Mg2Ge (Pnma) | revTPSS | electronic density of states near the Fermi level (within about 0.4 eV): 0.203 states/eV per atom
HgZnLaMg2 (Cmcm) | DFT-PBEsol | electronic density of states near the Fermi level (within about 0.4 eV): 0.749 states/eV per atom | ω_max(Γ) of the simulation cell: 265.7 cm⁻¹
NdCd2Mg (Fm-3m) | hybrid DFT (HSE06) (remark: doubtful: the run may have ended in a false, metastable or unconverged electronic or spin state) | electronic density of states near the Fermi level (within about 0.4 eV): 1.258 states/eV per atom | degree of spin polarisation around E_F: 58.58 % | max. atomic spin moment m_s: 3.675 μB
GaY4Si3 (Cm) | hybrid DFT (HSE06) | electronic density of states near the Fermi level (within about 0.4 eV): 0.455 states/eV per atom | Hill-averaged shear modulus G_H: 67.99 GPa | Young's modulus E in the Hill approximation: 162.3 GPa | ω_max(Γ) of the simulation cell: 330.8 cm⁻¹ | enthalpy of mixing ΔH_mix from the Cmcm end members YGa and YSi: -12.25 meV atom⁻¹ | ν (Hill average): 0.194
GaAl3Ag6Sr2 (P-6m2) | SCAN+rVV10 (remark: doubtful) | electronic density of states near the Fermi level (within about 0.4 eV): 0.418 states/eV per atom
RuNb2 (P4/mmm) | HISS | electronic density of states near the Fermi level (within about 0.4 eV): 0.459 states/eV per atom
Ga2AlMoSc2 (C2/m) | SCAN | electronic density of states near the Fermi level (within about 0.4 eV): 0.654 states/eV per atom
1T-NbSe2 (P-3m1) | rVV10 | electronic density of states near the Fermi level (within about 0.4 eV): 0.583 states/eV per atom